With HSE06, we obtain for interstitial S (S_i) diffusion in 2H-aluminum nitride (path: the lowest for long-range travel within one plane, charge -2) (remark: depends on the cell's size; a rival form or path lies close; not checked against measurements) a lowest principal value of the migration dipole tensor, P_saddle − ⟨P_ground⟩ with the ground state averaged over its orientations (positive when it dilates the lattice) of -3.2 eV, a second-largest eigenvalue of the migration dipole tensor P_sad − ⟨Pgs⟩, ground state averaged over its orientations, positive sign for dilation of 2.8 eV and a ΔP_max, largest principal elastic dipole of the transition state after subtracting the orientation-averaged ground-state dipole (positive for dilatation of the crystal) of 21.9 eV. With HSE06, we obtain for V_Al-mediated Ge_Al diffusion in theta-aluminium oxide (path: the lowest for long-range travel along one line, charge -2) (remark: not checked against measurements) a lowest principal value of the migration dipole tensor, P_saddle − ⟨P_ground⟩ with the ground state averaged over its orientations (positive when it dilates the lattice) of -8.2 eV, a second-largest eigenvalue of the migration dipole tensor P_sad − ⟨Pgs⟩, ground state averaged over its orientations, positive sign for dilation of -5.1 eV and a ΔP_max, largest principal elastic dipole of the transition state after subtracting the orientation-averaged ground-state dipole (positive for dilatation of the crystal) of 7.4 eV. With HSE06, we obtain for interstitial Au (Au_i) diffusion in 3C-silicon carbide (path: the lowest for long-range travel, charge +1) (remark: not checked against measurements) a lowest principal value of the migration dipole tensor, P_saddle − ⟨P_ground⟩ with the ground state averaged over its orientations (positive when it dilates the lattice) of -10.4 eV, a second-largest eigenvalue of the migration dipole tensor P_sad − ⟨Pgs⟩, ground state averaged over its orientations, positive sign for dilation of -4.4 eV and a ΔP_max, largest principal elastic dipole of the transition state after subtracting the orientation-averaged ground-state dipole (positive for dilatation of the crystal) of 22.3 eV. With RPBE, we obtain for interstitial H (H_i) diffusion in WC-type tantalum mononitride (path: the lowest for long-range travel along one line) (remark: a doubtful electronic state; not checked against measurements) a lowest principal value of the migration dipole tensor, P_saddle − ⟨P_ground⟩ with the ground state averaged over its orientations (positive when it dilates the lattice) of -5.9 eV, a second-largest eigenvalue of the migration dipole tensor P_sad − ⟨Pgs⟩, ground state averaged over its orientations, positive sign for dilation of -0.7 eV and a ΔP_max, largest principal elastic dipole of the transition state after subtracting the orientation-averaged ground-state dipole (positive for dilatation of the crystal) of 6.5 eV. Calculations on Ge migration by the interstitial mechanism in monoclinic ZrO2 [P21/c] (path: the lowest for long-range travel within one plane, charge +4) with r2SCAN (remark: a rival form or path lies close; not checked against measurements) yield a lowest principal value of the migration dipole tensor, P_saddle − ⟨P_ground⟩ with the ground state averaged over its orientations (positive when it dilates the lattice) of -16.2 eV, a second-largest eigenvalue of the migration dipole tensor P_sad − ⟨Pgs⟩, ground state averaged over its orientations, positive sign for dilation of 8.6 eV and a ΔP_max, largest principal elastic dipole of the transition state after subtracting the orientation-averaged ground-state dipole (positive for dilatation of the crystal) of 17.2 eV. With HSE06, we obtain for interstitial C (C_i) diffusion in wurtzite beryllia [P6_3mc] (path: the lowest for long-range travel, charge -2) (remark: a rival form or path lies close; not checked against measurements) a lowest principal value of the migration dipole tensor, P_saddle − ⟨P_ground⟩ with the ground state averaged over its orientations (positive when it dilates the lattice) of -10.8 eV, a second-largest eigenvalue of the migration dipole tensor P_sad − ⟨Pgs⟩, ground state averaged over its orientations, positive sign for dilation of 1.8 eV and a ΔP_max, largest principal elastic dipole of the transition state after subtracting the orientation-averaged ground-state dipole (positive for dilatation of the crystal) of 12.6 eV. Calculations on interstitial Cr (Cr_i) diffusion in ordered Hf0.5Zr0.5O2 [Pc] (an ordered alloy, path: the lowest for long-range travel along one line, charge 0) with r2SCAN (remark: a change of spin could lower the barrier; a rival form or path lies close; the supercell may bias an open shell's anisotropy; not checked against measurements) yield a lowest principal value of the migration dipole tensor, P_saddle − ⟨P_ground⟩ with the ground state averaged over its orientations (positive when it dilates the lattice) of -2.5 eV, a second-largest eigenvalue of the migration dipole tensor P_sad − ⟨Pgs⟩, ground state averaged over its orientations, positive sign for dilation of 6.8 eV and a ΔP_max, largest principal elastic dipole of the transition state after subtracting the orientation-averaged ground-state dipole (positive for dilatation of the crystal) of 19.4 eV. With RPBE, we obtain for interstitial B (B_i) diffusion in aluminum (Al) [Fm-3m] (path: the lowest for long-range travel) (remark: the same calculation in PBEsol missed its lab check) a lowest principal value of the migration dipole tensor, P_saddle − ⟨P_ground⟩ with the ground state averaged over its orientations (positive when it dilates the lattice) of -3.0 eV, a second-largest eigenvalue of the migration dipole tensor P_sad − ⟨Pgs⟩, ground state averaged over its orientations, positive sign for dilation of 0.1 eV and a ΔP_max, largest principal elastic dipole of the transition state after subtracting the orientation-averaged ground-state dipole (positive for dilatation of the crystal) of 9.7 eV. Calculations on interstitial Ni (Ni_i) diffusion in monoclinic gallia (path: the lowest for long-range travel along one line, charge +1) with HSE06 (remark: a rival form or path lies close; the supercell may bias an open shell's anisotropy; not checked against measurements) yield a lowest principal value of the migration dipole tensor, P_saddle − ⟨P_ground⟩ with the ground state averaged over its orientations (positive when it dilates the lattice) of -4.4 eV, a second-largest eigenvalue of the migration dipole tensor P_sad − ⟨Pgs⟩, ground state averaged over its orientations, positive sign for dilation of -1.1 eV and a ΔP_max, largest principal elastic dipole of the transition state after subtracting the orientation-averaged ground-state dipole (positive for dilatation of the crystal) of 3.6 eV. With r2SCAN, we obtain for interstitial Ti (Ti_i) diffusion in hafnium dioxide (HfO2) [Pca2_1] (path: the lowest for long-range travel along one line, charge +4) (remark: not checked against measurements) a lowest principal value of the migration dipole tensor, P_saddle − ⟨P_ground⟩ with the ground state averaged over its orientations (positive when it dilates the lattice) of -17.6 eV, a second-largest eigenvalue of the migration dipole tensor P_sad − ⟨Pgs⟩, ground state averaged over its orientations, positive sign for dilation of -8.8 eV and a ΔP_max, largest principal elastic dipole of the transition state after subtracting the orientation-averaged ground-state dipole (positive for dilatation of the crystal) of 11.6 eV. With PBEsol, we obtain for interstitial Ti (Ti_i) diffusion in diamond cubic silicon (path: the lowest for long-range travel, charge +1) (remark: the same calculation in r2SCAN missed its lab check) a lowest principal value of the migration dipole tensor, P_saddle − ⟨P_ground⟩ with the ground state averaged over its orientations (positive when it dilates the lattice) of 1.0 eV, a second-largest eigenvalue of the migration dipole tensor P_sad − ⟨Pgs⟩, ground state averaged over its orientations, positive sign for dilation of 6.0 eV and a ΔP_max, largest principal elastic dipole of the transition state after subtracting the orientation-averaged ground-state dipole (positive for dilatation of the crystal) of 8.9 eV. Calculations on Au migration by the vacancy mechanism in Mo [Im-3m] (path: the lowest for long-range travel, on Mo's site, paired with a vacancy of Mo) with RPBE (remark: the same calculation in PBEsol missed its lab check) yield a lowest principal value of the migration dipole tensor, P_saddle − ⟨P_ground⟩ with the ground state averaged over its orientations (positive when it dilates the lattice) of -2.5 eV, a second-largest eigenvalue of the migration dipole tensor P_sad − ⟨Pgs⟩, ground state averaged over its orientations, positive sign for dilation of 1.3 eV and a ΔP_max, largest principal elastic dipole of the transition state after subtracting the orientation-averaged ground-state dipole (positive for dilatation of the crystal) of 4.1 eV. Calculations on interstitial C (C_i) diffusion in face-centered cubic metallic rhodium (path: the lowest for long-range travel) with r2SCAN (remark: the same calculation in PBEsol missed its lab check) yield a lowest principal value of the migration dipole tensor, P_saddle − ⟨P_ground⟩ with the ground state averaged over its orientations (positive when it dilates the lattice) of -5.5 eV, a second-largest eigenvalue of the migration dipole tensor P_sad − ⟨Pgs⟩, ground state averaged over its orientations, positive sign for dilation of 10.4 eV and a ΔP_max, largest principal elastic dipole of the transition state after subtracting the orientation-averaged ground-state dipole (positive for dilatation of the crystal) of 10.4 eV. With HSE06, we obtain for interstitial Zn (Zn_i) diffusion in bixbyite indium sesquioxide [Ia-3] (path: the lowest for long-range travel, charge +2) (remark: not checked against measurements) a lowest principal value of the migration dipole tensor, P_saddle − ⟨P_ground⟩ with the ground state averaged over its orientations (positive when it dilates the lattice) of -1.5 eV, a second-largest eigenvalue of the migration dipole tensor P_sad − ⟨Pgs⟩, ground state averaged over its orientations, positive sign for dilation of 8.7 eV and a ΔP_max, largest principal elastic dipole of the transition state after subtracting the orientation-averaged ground-state dipole (positive for dilatation of the crystal) of 10.9 eV. Calculations on interstitial F (F_i) diffusion in cubic zinc(II) sulfide (path: the lowest for long-range travel, charge -1) with HSE06 (remark: not checked against measurements) yield a lowest principal value of the migration dipole tensor, P_saddle − ⟨P_ground⟩ with the ground state averaged over its orientations (positive when it dilates the lattice) of -4.4 eV, a second-largest eigenvalue of the migration dipole tensor P_sad − ⟨Pgs⟩, ground state averaged over its orientations, positive sign for dilation of -2.4 eV and a ΔP_max, largest principal elastic dipole of the transition state after subtracting the orientation-averaged ground-state dipole (positive for dilatation of the crystal) of 3.8 eV. Calculations on interstitial H (H_i) diffusion in zircon (ZrSiO4) (path: the lowest for long-range travel along one line, charge +1) with HSE06 (remark: not checked against measurements) yield a lowest principal value of the migration dipole tensor, P_saddle − ⟨P_ground⟩ with the ground state averaged over its orientations (positive when it dilates the lattice) of -1.7 eV, a second-largest eigenvalue of the migration dipole tensor P_sad − ⟨Pgs⟩, ground state averaged over its orientations, positive sign for dilation of -0.6 eV and a ΔP_max, largest principal elastic dipole of the transition state after subtracting the orientation-averaged ground-state dipole (positive for dilatation of the crystal) of 2.1 eV. Calculations on V_Zn-mediated Cu_Zn diffusion in wurtzite zinc(II) oxide (path: the lowest for long-range travel within one plane, charge -2) with PBEsol (remark: a rival form or path lies close; the supercell may bias an open shell's anisotropy; not checked against measurements) yield a lowest principal value of the migration dipole tensor, P_saddle − ⟨P_ground⟩ with the ground state averaged over its orientations (positive when it dilates the lattice) of -10.8 eV, a second-largest eigenvalue of the migration dipole tensor P_sad − ⟨Pgs⟩, ground state averaged over its orientations, positive sign for dilation of -4.6 eV and a ΔP_max, largest principal elastic dipole of the transition state after subtracting the orientation-averaged ground-state dipole (positive for dilatation of the crystal) of -0.8 eV. Calculations on interstitial B (B_i) diffusion in sinoite (disilicon dinitride oxide) (path: the lowest for long-range travel within one plane, charge -1) with r2SCAN (remark: not checked against measurements) yield a lowest principal value of the migration dipole tensor, P_saddle − ⟨P_ground⟩ with the ground state averaged over its orientations (positive when it dilates the lattice) of -8.5 eV, a second-largest eigenvalue of the migration dipole tensor P_sad − ⟨Pgs⟩, ground state averaged over its orientations, positive sign for dilation of -5.7 eV and a ΔP_max, largest principal elastic dipole of the transition state after subtracting the orientation-averaged ground-state dipole (positive for dilatation of the crystal) of 6.8 eV. Calculations on interstitial O (O_i) diffusion in c-boron nitride (path: the lowest for long-range travel, charge 0) with r2SCAN (remark: not checked against measurements) yield a lowest principal value of the migration dipole tensor, P_saddle − ⟨P_ground⟩ with the ground state averaged over its orientations (positive when it dilates the lattice) of -18.3 eV, a second-largest eigenvalue of the migration dipole tensor P_sad − ⟨Pgs⟩, ground state averaged over its orientations, positive sign for dilation of 9.2 eV and a ΔP_max, largest principal elastic dipole of the transition state after subtracting the orientation-averaged ground-state dipole (positive for dilatation of the crystal) of 18.9 eV. With r2SCAN, we obtain for interstitial Cu (Cu_i) diffusion in diamond (carbon) (path: the lowest for long-range travel, charge 0) (remark: a rival form or path lies close; this method missed its lab check) a lowest principal value of the migration dipole tensor, P_saddle − ⟨P_ground⟩ with the ground state averaged over its orientations (positive when it dilates the lattice) of -21.6 eV, a second-largest eigenvalue of the migration dipole tensor P_sad − ⟨Pgs⟩, ground state averaged over its orientations, positive sign for dilation of -12.4 eV and a ΔP_max, largest principal elastic dipole of the transition state after subtracting the orientation-averaged ground-state dipole (positive for dilatation of the crystal) of 25.4 eV. Calculations on Si migration by the vacancy mechanism in zinc-blende GaAs [F-43m] (path: the lowest for long-range travel, on Ga's site, paired with a vacancy of Ga, charge -2) with PBEsol (remark: the same calculation in r2SCAN missed its lab check) yield a lowest principal value of the migration dipole tensor, P_saddle − ⟨P_ground⟩ with the ground state averaged over its orientations (positive when it dilates the lattice) of -3.8 eV, a second-largest eigenvalue of the migration dipole tensor P_sad − ⟨Pgs⟩, ground state averaged over its orientations, positive sign for dilation of -1.8 eV and a ΔP_max, largest principal elastic dipole of the transition state after subtracting the orientation-averaged ground-state dipole (positive for dilatation of the crystal) of 4.4 eV. Calculations on Na migration by the interstitial mechanism in MgO [Fm-3m] (path: the lowest for long-range travel, charge +1) with PBEsol (remark: a rival form or path lies close; not checked against measurements) yield a lowest principal value of the migration dipole tensor, P_saddle − ⟨P_ground⟩ with the ground state averaged over its orientations (positive when it dilates the lattice) of -15.6 eV, a second-largest eigenvalue of the migration dipole tensor P_sad − ⟨Pgs⟩, ground state averaged over its orientations, positive sign for dilation of 9.2 eV and a ΔP_max, largest principal elastic dipole of the transition state after subtracting the orientation-averaged ground-state dipole (positive for dilatation of the crystal) of 12.2 eV. With r2SCAN, we obtain for interstitial Ge (Ge_i) diffusion in anatase (titania) (path: the lowest for long-range travel, charge +4) (remark: not checked against measurements) a lowest principal value of the migration dipole tensor, P_saddle − ⟨P_ground⟩ with the ground state averaged over its orientations (positive when it dilates the lattice) of -4.2 eV, a second-largest eigenvalue of the migration dipole tensor P_sad − ⟨Pgs⟩, ground state averaged over its orientations, positive sign for dilation of -1.7 eV and a ΔP_max, largest principal elastic dipole of the transition state after subtracting the orientation-averaged ground-state dipole (positive for dilatation of the crystal) of 2.6 eV. Calculations on Mg migration by the interstitial mechanism in CuAu-I ordered InGaAs2 [P-4m2] (an ordered alloy, path: the lowest for long-range travel within one plane, charge +2) with r2SCAN (remark: a rival form or path lies close; not checked against measurements) yield a lowest principal value of the migration dipole tensor, P_saddle − ⟨P_ground⟩ with the ground state averaged over its orientations (positive when it dilates the lattice) of -1.1 eV, a second-largest eigenvalue of the migration dipole tensor P_sad − ⟨Pgs⟩, ground state averaged over its orientations, positive sign for dilation of 2.0 eV and a ΔP_max, largest principal elastic dipole of the transition state after subtracting the orientation-averaged ground-state dipole (positive for dilatation of the crystal) of 3.1 eV. With RPBE, we obtain for V_Au-mediated Mn_Au diffusion in gold (Au) [Fm-3m] (path: the lowest for long-range travel) (remark: a rival form or path lies close; the same calculation in PBEsol missed its lab check) a lowest principal value of the migration dipole tensor, P_saddle − ⟨P_ground⟩ with the ground state averaged over its orientations (positive when it dilates the lattice) of 1.2 eV, a second-largest eigenvalue of the migration dipole tensor P_sad − ⟨Pgs⟩, ground state averaged over its orientations, positive sign for dilation of 1.6 eV and a ΔP_max, largest principal elastic dipole of the transition state after subtracting the orientation-averaged ground-state dipole (positive for dilatation of the crystal) of 5.5 eV. With r2SCAN, we obtain for interstitial N (N_i) diffusion in hexagonal lanthanum(III) oxide (path: the lowest for long-range travel within one plane, charge +3) (remark: not checked against measurements) a lowest principal value of the migration dipole tensor, P_saddle − ⟨P_ground⟩ with the ground state averaged over its orientations (positive when it dilates the lattice) of -3.1 eV, a second-largest eigenvalue of the migration dipole tensor P_sad − ⟨Pgs⟩, ground state averaged over its orientations, positive sign for dilation of -1.9 eV and a ΔP_max, largest principal elastic dipole of the transition state after subtracting the orientation-averaged ground-state dipole (positive for dilatation of the crystal) of 5.9 eV. With PBEsol, we obtain for interstitial H (H_i) diffusion in rhombohedral perovskite lanthanum aluminum oxide (path: the lowest for long-range travel within one plane, charge -1) (remark: rough, as the host's stress is far from linear; a rival form or path lies close; not checked against measurements) a lowest principal value of the migration dipole tensor, P_saddle − ⟨P_ground⟩ with the ground state averaged over its orientations (positive when it dilates the lattice) of -4.3 eV, a second-largest eigenvalue of the migration dipole tensor P_sad − ⟨Pgs⟩, ground state averaged over its orientations, positive sign for dilation of 4.7 eV and a ΔP_max, largest principal elastic dipole of the transition state after subtracting the orientation-averaged ground-state dipole (positive for dilatation of the crystal) of 19.0 eV. With r2SCAN, we obtain for interstitial Li (Li_i) diffusion in zincblende aluminum arsenide (path: the lowest for long-range travel, charge +1) (remark: not checked against measurements) a lowest principal value of the migration dipole tensor, P_saddle − ⟨P_ground⟩ with the ground state averaged over its orientations (positive when it dilates the lattice) of -0.7 eV, a second-largest eigenvalue of the migration dipole tensor P_sad − ⟨Pgs⟩, ground state averaged over its orientations, positive sign for dilation of 2.0 eV and a ΔP_max, largest principal elastic dipole of the transition state after subtracting the orientation-averaged ground-state dipole (positive for dilatation of the crystal) of 2.0 eV. Calculations on V_Ru-mediated Co_Ru diffusion in hexagonal close-packed ruthenium metal (path: the lowest for long-range travel) with r2SCAN (remark: a rival form or path lies close; the same calculation in PBEsol missed its lab check) yield a lowest principal value of the migration dipole tensor, P_saddle − ⟨P_ground⟩ with the ground state averaged over its orientations (positive when it dilates the lattice) of -0.2 eV, a second-largest eigenvalue of the migration dipole tensor P_sad − ⟨Pgs⟩, ground state averaged over its orientations, positive sign for dilation of 1.0 eV and a ΔP_max, largest principal elastic dipole of the transition state after subtracting the orientation-averaged ground-state dipole (positive for dilatation of the crystal) of 12.1 eV. Calculations on V_Ti-mediated Ru_Ti diffusion in α-titanium [P6_3/mmc] (path: the lowest for long-range travel) with r2SCAN (remark: a rival form or path lies close; the same calculation in PBEsol missed its lab check) yield a lowest principal value of the migration dipole tensor, P_saddle − ⟨P_ground⟩ with the ground state averaged over its orientations (positive when it dilates the lattice) of -3.6 eV, a second-largest eigenvalue of the migration dipole tensor P_sad − ⟨Pgs⟩, ground state averaged over its orientations, positive sign for dilation of 0.4 eV and a ΔP_max, largest principal elastic dipole of the transition state after subtracting the orientation-averaged ground-state dipole (positive for dilatation of the crystal) of 3.0 eV. With HSE06, we obtain for Au migration by the interstitial mechanism in alpha-quartz SiO2 [P3221] (path: the lowest for long-range travel along one line, charge -1) (remark: a rival form or path lies close; not checked against measurements) a lowest principal value of the migration dipole tensor, P_saddle − ⟨P_ground⟩ with the ground state averaged over its orientations (positive when it dilates the lattice) of -4.2 eV, a second-largest eigenvalue of the migration dipole tensor P_sad − ⟨Pgs⟩, ground state averaged over its orientations, positive sign for dilation of -0.9 eV and a ΔP_max, largest principal elastic dipole of the transition state after subtracting the orientation-averaged ground-state dipole (positive for dilatation of the crystal) of 2.6 eV. With r2SCAN, we obtain for interstitial Li (Li_i) diffusion in zincblende gallium(III) phosphide [F-43m] (path: the lowest for long-range travel, charge +1) (remark: not checked against measurements) a lowest principal value of the migration dipole tensor, P_saddle − ⟨P_ground⟩ with the ground state averaged over its orientations (positive when it dilates the lattice) of -0.8 eV, a second-largest eigenvalue of the migration dipole tensor P_sad − ⟨Pgs⟩, ground state averaged over its orientations, positive sign for dilation of 2.2 eV and a ΔP_max, largest principal elastic dipole of the transition state after subtracting the orientation-averaged ground-state dipole (positive for dilatation of the crystal) of 2.2 eV.